First-principles data

1. clean copper (111) surface, ordered monolayer of the thiol C4H10S (R-SH → RS* + ½ H2, R = butyl): optB88-vdW on rev-vdW-DF2 geometries (remark: this kind of calculation missed its lab check; without the metal adatoms that real thiolates bind) packing density with the lowest energy per molecule (out of 3.64, 4.55 and 5.21) 4.55 molecules/nm²